Calculated properties

At the r²SCAN level, the (011̄8) face of rhombohedral CuCo₈Hf₃ [R3m, No. 160] shows a surface energy σ of 2.48 J m-2.
At the r²SCAN level, the (0001) face of trigonal PbBaTeO₆ [P312, No. 149] shows a surface energy σ of 0.73 J m-2.
According to r²SCAN, monoclinic CoLu₂Ge₂ [C2/m, No. 12] has a modulus of rigidity of 66 GPa and a Young modulus of 163 GPa.
According to r²SCAN, cubic double perovskite MoYBa₂O₆ has a modulus of rigidity of 72 GPa and a Young modulus of 186 GPa.
At the r²SCAN+rVV10 level, wurtzite InSb [P63mc] shows an E_form of -0.19 eV atom⁻¹. Measurements on InSb (F-43m) find a formation enthalpy of -30.5 kJ/mol (298.15 K).
At the r²SCAN level, ThAl4C4 [I4/m] shows a net spin moment of 0.00 μB/atom.
According to GGA-PBEsol, half-Heusler SnCuMg (wavelength: 633, thickness: 10) has an a* (CIE 1976 L*a*b*) of -3, a b* value of -31, a chroma of 31, a flat-surface solar absorptance of 33 %, a luminous transmittance in daylight (10 nm film) of 41 % and a hyperbolic bandwidth of 0.00 eV.
According to r²SCAN, monoclinic Ga₂InSb₃ [Cc, No. 9] has a volume per atom of 30.8 A^3/atom.